Computed values

individual ruthenium atom adsorbed on Mo(110) with 1/4 ML of ruthenium embedded in the first atomic layer | r²SCAN+rVV10 (remark: the added element's arrangement is assumed) | distance to the nearest Mo atom (at the easiest hop's saddle) 2.26 Å | height above the clean surface's outermost atom (at the easiest hop's saddle) 1.76 Å | Bader charge (at the easiest hop's saddle) -0.47 e | magnitude of its Hirshfeld spin moment (at the easiest hop's saddle) 0.49 μB
an isolated pair of neutral Se and Te atoms, lowest electronic state found, spin-unrestricted | scalar-relativistic LDA (remark: unlike r2SCAN's) | net number of unpaired spins (0.35 Å apart) 2 | net number of unpaired spins (0.4 Å apart) 2 | net number of unpaired spins (0.5 Å apart) 2 | net number of unpaired spins (0.6 Å apart) 2
monoclinic HfO<sub>2</sub>(-111) hydroxylated to 2.3 bridged and 2.3 terminal OH groups/nm², surface O atom (bonded to 2 Hf, and to C of the adsorbate; 0.8 Å below the adsorbate-free surface's top heavy atom) beside intact adsorbed CF3COOH, at a coverage of 0.76/nm² | r²SCAN on r²SCAN+rVV10 geometries (remark: at best metastable, as a reacted form is lower; a bond of the surface opens) | Bader charge of O (ground state) -1.27 e | Bader charge of O (with the core hole, counting its charge) -0.75 e
rhenium–platinum neutral-atom pair in isolation, lowest electronic state found, interaction energy divided by the bare nuclear Coulomb repulsion | scalar-relativistic r²SCAN (remark: not checked against measurements; lacks spin-orbit coupling, which matters here) | screening function (1.8 Å apart) 3.74e-05 | screening function (2 Å apart) -6.47e-05 | screening function (2.2 Å apart) -0.000103
amorphous In-Ga-Zn-O (In:Ga:Zn = 2:1:2), O atom (bonded to 4 In and 1 Zn; 3.76 Å from the defect) at an O vacancy holding one H (charge -1; as H on metal; the missing O was bonded to 2 Ga and 1 Zn; nearest metals Zn at 1.7 Å, Ga at 1.8 Å, Ga at 2.6 Å, Zn at 2.9 Å and In at 3.2 Å) | HSE06 on r²SCAN geometries (remark: such values missed their lab check; a learned potential made the glass; it may ionize in a larger cell; metals trap two of the electrons, and in HSE06 such forms are almost never as stable as charge +1; includes a lasting rearrangement of the glass) | quadrupole coupling C_Q of ¹⁷O 1.59 MHz
Ru(dmbd)(CO)3 adsorbed on Ru(0001) precovered with 1.3 dmbd per nm², 1.59 nm² cell, dmbd: 2,3-dimethylbutadiene | rev-vdW-DF2 (remark: a ligand is bound by another atom than usual) | net Bader charge on the adsorbate -1.34 e | work function change on adsorption 0.06 eV | highest harmonic wavenumber of the adsorbate 3125 cm-1
N dopant at the O site of amorphous In-Ga-O with cation ratio In:Ga = 1:1, averaged over sites, Fermi level at E<sub>C</sub>, chemical potentials from ½N<sub>2</sub> and ½O<sub>2</sub> | r2SCAN meta-GGA (remark: a learned potential made the glass; not checked against measurements, and a related check on crystals missed; a single hole may be bound too weakly) | formation energy (charge 0) 4.63 eV
amorphous SiO2 with 4.1 OH per nm², reaction O-H* + Hf(MeCp)2Me2 → O-Hf(MeCp)2Me* + CH4 (Hf(MeCp)2Me2 = dimethylbis(methylcyclopentadienyl)hafnium) at a full inhibitor layer of (dimethylamino)trimethylsilane (bound by SiMe3(NMe2) + H* → SiC3H9* + C2H7N; 2.8 per nm²), less one molecule per cell,, 1.45 nm² cell, gas at 10 Pa | transition-state theory on HSE06-D3(BJ)//r²SCAN+rVV10 (remark: not checked against measurements; one patch of a glass that a learned potential made; the slab has a lower form; with estimated vibrations) | log10 of the net rate per site in s⁻¹, ignoring competing reactions (150 °C) -6.5 | log10 of the net rate per site in s⁻¹, ignoring competing reactions (250 °C) -5.7 | log10 of the net rate per site in s⁻¹, ignoring competing reactions (350 °C) -5.1